First-principles data

formula & space group & method & lowest optical phonon at the zone centre (negative if imaginary) [cm⁻¹] \\
\hline
CdSbO$_2$F & P2$_1$/m & rVV10 & -35.76 \\
Pt$_3$S$_2$Se$_2$Te$_2$ & Cm & DFT-PBEsol & 66.76 \\